Computed values

compound, space group, case, theory, result
PdAuAg2, Pmm2, "-3% (001) biaxial strain, out-of-plane dimension fixed", DFT (PBEsol), mean distance to the nearest neighbour 2.747 Å; shortest distance from Au to its first shell of neighbours 2.747 Å; longest distance from Au to its first shell of neighbours 2.796 Å
V2Bi2Al2O9, Pbam, -, PBE+U, magnetic moment 0.00 μB per atom